Simulation summary

| crystal | space group | system | method | remark | result |
|---|---|---|---|---|---|
| CaAl2Ge2 | P63/mmc | - | r²SCAN | - | Al–Ge nearest-neighbor distance 2.53 Å; Ca–Ge nearest-neighbor distance 3.07 Å |
| C28H22Cl2N2 | P-1 | - | r²SCAN+rVV10 | - | Cl quadrupolar coupling constant CQ (absolute value) 6.08 MHz; highest nuclear quadrupole resonance frequency of chlorine 3.05 MHz |
| Ag4Se | I4/m | - | r²SCAN | - | wavelength at the reflectance minimum 540 nm; reflectance at the dip 43 % |
| ScIrAs | P-62m | - | r²SCAN | - | DOS at EF with SOC 0.49 per eV per atom |
| Ba2Pd5Ge4 | Cmce | - | r²SCAN | metallic, and in good metals electrons carry most of the heat | K/μ 2.55; P-wave velocity VP 4.04 km s⁻¹; transverse speed of sound 2.05 km s⁻¹; average elastic wave velocity vm 2.30 km s⁻¹; θD 247 K; κL,min 0.59 W/m·K |
| Y2Ru3Rh | R-3m | 99Ru Mössbauer spectrum | r²SCAN | - | Ru Mössbauer isomer shift with respect to ruthenium metal 0.17 mm/s; e²qQ for Ru 0.27 mm/s; ruthenium electric field gradient (Vzz) 3.49 ×10²¹ V/m²; electric field gradient asymmetry η at the ruthenium nucleus 0.59 |
| Rb2NaUBr6 | P21/c | - | r²SCAN+U | - | rubidium electric field gradient (Vzz) -1.24 ×10²¹ V/m²; electric field gradient asymmetry η at the rubidium nucleus 0.21; Rb quadrupolar coupling constant CQ (absolute value) 4.01 MHz; highest nuclear quadrupole resonance frequency of rubidium 2.02 MHz; sodium electric field gradient (Vzz) -0.135 ×10²¹ V/m²; electric field gradient asymmetry η at the sodium nucleus 0.87 |
| Zn4Ga4Sn | C2/m | - | r²SCAN | - | absorptive part of the interband relative permittivity at 0.5 eV 156; absorptive part of the interband relative permittivity at 0.75 eV 82; absorptive part of the interband relative permittivity at 1 eV 57; absorptive part of the interband relative permittivity at 1.25 eV 49; absorptive part of the interband relative permittivity at 1.5 eV 43; absorptive part of the interband relative permittivity at 2 eV 27 |
| C10H6Cl6CuN2 | C2/c | - | r²SCAN+rVV10 | - | mean atomic volume 14.2 Å³/atom |
| ZrMn3Rh4 | Im-3m | - | r²SCAN | - | slope of ln(magnetic moment) vs. ln(volume) 0.36; K 178 GPa |
| Ca2PtZn | P21/m | - | r²SCAN | - | formation energy per atom -0.71 eV per atom |
| Gd7Ti8O26 | P1 | - | r²SCAN+U | - | elastic stiffness C44 60.7 GPa; elastic stiffness C55 72.1 GPa; elastic stiffness C66 69.9 GPa; elastic stiffness C14 1.4 GPa; elastic stiffness C15 2.1 GPa; elastic stiffness C16 -11.5 GPa |
| BaYFe4O7 | C2 | - | r²SCAN+U | - | barium electric field gradient (Vzz) -9.84 ×10²¹ V/m²; electric field gradient asymmetry η at the barium nucleus 0.77; Ba quadrupolar coupling constant CQ (absolute value) 56.2 MHz; highest nuclear quadrupole resonance frequency of barium 30.8 MHz; yttrium electric field gradient (Vzz) 2.47 ×10²¹ V/m²; electric field gradient asymmetry η at the yttrium nucleus 0.10 |
| Ba4GaBi4 | P42/nmc | - | r²SCAN+rVV10 | - | mean atomic volume 41.1 Å³/atom |
| YSc2As3 | Immm | - | HSE06 | - | theoretical band-gap energy 0.00 eV |
| SrSiS3 | C2/m | - | r²SCAN | - | average QTAIM atomic volume of Sr 19.9 Å³; average QTAIM atomic volume of Si 5.7 Å³; average QTAIM atomic volume of S 30.9 Å³ |
| K(H2)(SH) | Pmc21 | - | HSE06 | - | theoretical band-gap energy 4.70 eV |
| Li8OBr3Cl3 | R-3m | - | r²SCAN shifted to the HSE06 gap | - | refractive index in the long-wavelength limit 1.69; clamped-ion dielectric permittivity ε(∞) 2.84; refractive index at 589 nm 1.71; long-wavelength birefringence 0.008; birefringence at 589 nm 0.008; Abbe value 44 |
| CaMg30NiO32 | P4/mmm | - | r²SCAN+U | - | DOS effective mass md* of the conduction band 10 m0; effective conduction band density of states (300 K) 8.5e+20 cm⁻³; energy of the next same-spin conduction band above the lowest conduction band 0.04 eV; energy distance to the bottom of the conduction band of opposite spin 0.76 eV; mh* 8.6 m0; density of states effective mass of holes 4.3 m0 |
| K2TlGeBr5 | Cmc21 | - | r²SCAN+rVV10 | - | formation energy per atom -1.25 eV per atom |
| LaRuGe | P4/nmm | - | r²SCAN | - | avg. Im ε_inter for λ from 800 to 2500 nm 19 |
| Na2S3 (sodium trisulfide) | C2/c | - | HSE06 | - | theoretical min. direct gap 2.14 eV; theoretical energy gap including spin-orbit interaction 2.11 eV |
| Na2ZrSnS4 | P2/m | - | HSE06 | - | theoretical band-gap energy 0.24 eV |
| C17H14O3 | P-1 | - | r²SCAN+rVV10 | - | mean atomic volume 9.0 Å³/atom |